Simulation summary

B3LYP-D4/C-PCM gives the second intermediate in the aqueous cleavage of the Ga-N bond of Ga(OH)2(H2O)-NHGa(OH)2(H2O) (a cluster model of GaN) by oxalic acid (3 further explicit waters, etchant at 1 mol/L, a path on which the metal first binds the new group; at this point: with the bond whole and a new group other than water on the metal) a Ga-N distance (bond to the leaving group) of 1.955 Å.
B3LYP-D4/C-PCM gives the first transition state in the aqueous cleavage of the Ga-N bond of [Ga(OH)3-NH2]⁻ (a cluster model of GaN in an alkali) by F⁻ (3 further explicit waters, etchant at 1 mol/L, a path on which the metal first binds the new group; at this point: Ga-F forms) (remark: continuum solvation is poor at so high a charge) a Ga-N distance (bond to the leaving group) of 1.991 Å, a magnitude of the imaginary frequency of 89 cm-1, a Ga-F distance (forming bond) of 2.615 Å and an angle between the forming bond and the bond to the leaving group of 81 degrees.
ωB97X-D3(BJ) predicts that gaseous Ga(NCO)⁺ (doublet, cation of: (isocyanato)gallium) has a Ga-N distance of 1.802 Å.
B3LYP-D4/C-PCM predicts that the intermediate for Ga-N bond breaking in GaN wet etching by aqueous Cl⁻ (cluster model Ga(OH)2(H2O)-NHGa(OH)2(H2O)) (3 further explicit waters, etchant at 1 mol/L, a path on which the metal first binds the new group; at this point: with the bond whole and a new group other than water on the metal) has a Ga-N distance (bond to the leaving group) of 1.969 Å, a Ga-Cl distance (new bond) of 2.238 Å and an angle between the new bond and the bond to the leaving group of 106 degrees.
B3LYP-D4/C-PCM gives the first transition state in the aqueous cleavage of the Ga-N bond of Ga(OH)2(H2O)-NHGa(OH)2(H2O) (a cluster model of GaN) by oxalic acid (3 further explicit waters, etchant at 1 mol/L, a path on which the metal first binds the new group; at this point: Ga-O forms) (remark: the vibrations don't confirm a saddle) a Ga-N distance (bond to the leaving group) of 1.941 Å, a magnitude of the imaginary frequency of 29 cm-1, a Ga-O distance (forming bond) of 2.973 Å and an angle between the forming bond and the bond to the leaving group of 66 degrees.
ωB97X-D3(BJ) predicts that gaseous Ga(NEt2)3 (name: tris(diethylamido)gallium) has a Ga-N distance (center to ligand) of 1.834 Å, a smallest N-Ga-N angle of 115 degrees and a largest N-Ga-N angle of 124 degrees.
B3LYP-D4/C-PCM gives the first transition state in the aqueous oxidation of the Ga-N bond of GaCl2(H2O)-NH2 (a cluster model of GaN) by H2O2 (3 further explicit waters, etchant at 1 mol/L, multistep oxidation; at this point: Ga-O forms and 3 H transfers) a Ga-N distance (bond to the leaving group) of 2.038 Å, a magnitude of the imaginary frequency of 647 cm-1, a Ga-O distance (forming bond) of 2.041 Å and an angle between the forming bond and the bond to the leaving group of 82 degrees.
ωB97X-D3(BJ) predicts that the protonolysis reaction Ga(CH3)3(g) + N2H4(g) → Ga(NH2NH)(CH3)2(g) + CH4(g) has a Ga-N distance (new bond in the first product) of 1.83 Å, a Ga-N Mayer bond order (new bond in the first product) of 1.14, a Hirshfeld charge on the Ga in the first product of 0.51 e, a H-C distance (new bond in the second product) of 1.10 Å and a H-C Mayer bond order (new bond in the second product) of 1.00.
B3LYP-D4/C-PCM gives the first intermediate in the aqueous cleavage of the Ga-N bond of Ga(OH)2(H2O)-NHGa(OH)2(H2O) (a cluster model of GaN) by oxalic acid (3 further explicit waters, etchant at 1 mol/L, a path on which the metal first binds the new group; at this point: with the bond whole and a new group other than water on the metal) a Ga-N distance (bond to the leaving group) of 1.969 Å.
ωB97X-D3(BJ) predicts that gaseous Ga(NMe2)⁺ (doublet, cation of: (dimethylamido)gallium) has a Ga-N distance of 2.180 Å.
B3LYP-D4/C-PCM gives the intermediate of the GaCl2(H2O)-NH2 + H3PO4 reaction (GaN cluster model, Ga–N cleavage, in water) (3 further explicit waters, etchant at 1 mol/L, a path on which the metal first binds the new group; at this point: with the bond whole and a new group other than water on the metal) a Ga-N distance (bond to the leaving group) of 1.970 Å.
B3LYP-D4/C-PCM predicts that the intermediate in the aqueous cleavage of the Ga-N bond of [Ga(OH)3-NH2]⁻ (a cluster model of GaN in an alkali) by HF with H3O⁺ (3 further explicit waters, etchant at 1 mol/L, its parts already together, a path on which the metal first binds the new group; at this point: with the bond whole and a new group other than water on the metal) has a Ga-N distance (bond to the leaving group) of 1.978 Å, a Ga-F distance (new bond) of 1.826 Å and an angle between the new bond and the bond to the leaving group of 105 degrees.
ωB97X-D3(BJ) gives gaseous Ga(NH3)⁻ (triplet, in loosely held pieces, anion of: amminegallium) a Ga-N distance of 3.284 Å.
B3LYP-D4/C-PCM gives the first intermediate in the aqueous cleavage of the Ga-N bond of Ga(OH)2(H2O)-NHGa(OH)2(H2O) (a cluster model of GaN) by two HF (3 further explicit waters, etchant at 1 mol/L, its parts already together, a path on which the metal first binds the new group; at this point: with the bond whole and a new group other than water on the metal) a Ga-N distance (bond to the leaving group) of 1.946 Å, a Ga-F distance (new bond) of 1.817 Å and an angle between the new bond and the bond to the leaving group of 110 degrees.
PBE0-D3(BJ) gives gaseous Ga(NCO)3 a Ga-N distance (centre to ligand) of 1.798 Å, an intrinsic atomic orbital charge on the central Ga of 1.23 e and a Bader charge on the central Ga of 1.86 e.
B3LYP-D4/C-PCM gives TS2 for cleavage of the Ga–N bond of the GaN model cluster Ga(OH)2(H2O)-NHGa(OH)2(H2O) by HF in water (3 further explicit waters, etchant at 1 mol/L, a path on which the metal first binds the new group; at this point: Ga-N breaks) a Ga-N distance (bond to the leaving group) of 2.994 Å and a magnitude of the imaginary frequency of 98 cm-1.